Computed values

crystal & system & method & remark & result \\
\hline
amorphous Si$_{3}$N$_{4}$ with 4.3 NH$_{2}$ and 4.3 NH per 100 Å² of surface & reaction [CH3O3S]* + Mo(CO)6 → [CH3O3S]Mo(CO)5* + CO at a full inhibitor layer of methanesulfonic acid (bound by MeSO3H + NH2* → CH3SO3* + NH3; 3.4 per nm²), less one molecule per cell,, slab cell with a surface area of 1.16 nm² & r2SCAN+rVV10 & not checked against measurements; its edge-sharing tetrahedra may be unusually reactive; one patch of a glass that a learned potential made; the slab has a lower form & saddle-point energy relative to the isolated reactants 0.91 eV; surface reaction barrier starting from the adsorbed state 1.61 eV; ΔE$_{rxn}$ (separated reactants → adsorbed products) 0.66 eV; overall energy change of reaction from isolated reactants to isolated products 0.66 eV \\
4H-SiC(0001) with 1 ML of H (one atop each surface Si) & reaction Si-H* + MoOCl4 → Si-Cl* + MoHOCl3, slab cell with a surface area of 0.98 nm² & HSE06-D3(BJ)//r2SCAN+rVV10 & r2SCAN+rVV10 missed its lab check on barriers; on the hexagonally stacked one of this polytype's two terraces & saddle-point energy relative to the isolated reactants 1.15 eV \\
amorphous HfO2 with 6.7 OH per nm² & reaction HfCl4 → HfCl3* + Cl* at a full inhibitor layer of benzenethiol (bound by PhSH + OH* → C6H5S* + H2O; 4.2 per nm²), 1.19 nm² cell & rev-vdW-DF2//r2SCAN+rVV10 & not checked against measurements; one patch of a glass that a learned potential made & saddle-point energy relative to the isolated reactants 0.60 eV; surface reaction barrier starting from the adsorbed state 0.90 eV; shift of the transition-state energy by the inhibitor, inhibited less uninhibited surface, each at its best site 2.36 eV; ΔE$_{rxn}$ (separated reactants → adsorbed products) 0.31 eV \\
bare (110) face of tungsten & reaction [C5H4N]* + Mo(CO)6 → [C5H4N]Mo(CO)5* + CO at a full inhibitor layer of pyridine (bound by pyridine → C5H4N* + ½ H2; 4.7 per nm²), slab cell with a surface area of 1.48 nm² & r2SCAN+rVV10 & not checked against measurements; a higher saddle may lie on the way & saddle-point energy relative to the isolated reactants 2.45 eV; surface reaction barrier starting from the adsorbed state 2.89 eV \\
hydroxylated (101) face of α-cristobalite (SiO$_{2}$) bearing 4.9 Q³ silanols per nm² & etch step (*O)3ZrF + HF(g) → (*O)2ZrF2···*OH (HF adding across the Zr-O back bond; Zr in place of the reacting Si atom), 1.63 nm² slab model & HSE06-D3(BJ)//r2SCAN+rVV10 with a ωB97M-V cluster correction & r2SCAN+rVV10 missed its lab check on barriers; a lower path may exist & ΔE$_{TS}$ vs. isolated reactants -0.38 eV; ΔE‡_rev 0.48 eV \\
bare (110) face of molybdenum & reaction Mo(MeCp)(CO)2(NO) → O* + C8H7MoNO2* (Mo(MeCp)(CO)2(NO) = dicarbonyl(methylcyclopentadienyl)(nitrosyl)molybdenum) at a full inhibitor layer of acetylacetone (enol) (bound by Hacac → C5H7O2* + ½ H2; 3.3 per nm²), slab cell with a surface area of 1.54 nm² & rev-vdW-DF2//r2SCAN+rVV10 & not checked against measurements; a higher saddle may lie on the way; the inhibitors move aside, over an unknown barrier & saddle-point energy relative to the isolated reactants 1.95 eV; surface reaction barrier starting from the adsorbed state 2.49 eV; shift of the transition-state energy by the inhibitor, inhibited less uninhibited surface, each at its best site 8.10 eV \\
pristine TiN(100) & reaction W(CO)6 → W(CO)5* + CO* at a full inhibitor layer of butanethiol (bound by BuSH → C4H9S* + ½ H2; 5.6 per nm²), less one molecule per cell,, slab cell with a surface area of 1.78 nm² & optB88-vdW//r2SCAN+rVV10 & not checked against measurements; an unconfirmed saddle; the reference layer relaxed to a lower form & saddle-point energy relative to the isolated reactants 2.28 eV; shift of the transition-state energy by the inhibitor, inhibited less uninhibited surface, each at its best site 3.14 eV \\
AlN(0001), with NH2 on three in four of the top Al atoms and NH3 on the rest & reaction N-H* + MoF6 → N-MoF5* + HF, 1.00 nm² cell & rev-vdW-DF2//r2SCAN+rVV10 & r2SCAN+rVV10 missed its lab check on barriers; a lower path may exist; a proton moves first, over the path's highest saddle; other bonds change too; the polar slab has an unscreened field & transition-state energy (relative to the separated reactants, after a proton's move) -0.76 eV \\
amorphous TiO2 with 4.1 OH per nm² & reaction O-[C6H11]* + MoCl5 → O-MoCl4* + [C6H11]Cl at a full inhibitor layer of 3-hexyne (bound by hexyne + H* → C6H11*; 2.7 per nm²), less one molecule per cell,, 1.46 nm² cell & r2SCAN+rVV10 & not checked against measurements; an unconfirmed saddle; one patch of a glass that a learned potential made & saddle-point energy relative to the isolated reactants 0.01 eV; surface reaction barrier starting from the adsorbed state 1.46 eV \\
bare Ru(0001) & reaction [C6H15O3Si]* + RuCp2 → C5H5* + [C6H15O3Si]Ru(C5H5)* (RuCp2 = bis(cyclopentadienyl)ruthenium) at a full inhibitor layer of trimethoxy(propyl)silane (bound by Si(nPr)(OMe)3 → SiC6H15O3* + ½ H2; 1.9 per nm²), 1.57 nm² cell & optB88-vdW//r2SCAN+rVV10 & not checked against measurements; a structure isn't fully relaxed; from a constrained structure, not a true saddle & saddle-point energy relative to the isolated reactants 3.73 eV; surface reaction barrier starting from the adsorbed state 4.59 eV \\
a-Al$_{2}$O$_{3}$ with a surface OH coverage of 7.2 per nm² & reaction [C6H5O]* + MoO2Cl2 → Cl* + [C6H5O]MoO2Cl at a full inhibitor layer of phenol (bound by phenol + OH* → C6H5O* + H2O; 3.6 per nm²), less one molecule per cell,, slab cell with a surface area of 1.11 nm² & rev-vdW-DF2//r2SCAN+rVV10 & not checked against measurements; one patch of a glass that a learned potential made; the slab has a lower form; the top may be a constrained point on the way into the layer & saddle-point energy relative to the isolated reactants 0.07 eV \\
PSG with a 1:8 P:Si atomic ratio (modeled as Si$_{32}$P$_{4}$O$_{74}$) & reaction Si-O + NH3 → Si-NH2 + H-O of one molecule with one Si-O bond, site-averaged over 3 representative bonds & PBE0-D3(BJ) on r2SCAN+rVV10 geometries & barely checked against measurements; the glass is a bond-switching model; probably about 0.2 eV too low, to judge by coupled cluster on molecules; at some sites the attacked bond doesn't fully break; at some sites a higher saddle may lie on the way & ΔE‡ (relative to the separated gas molecule and glass) 1.90 eV; E$_{act}$ with respect to the molecule's most favorable state next to the bond 2.15 eV \\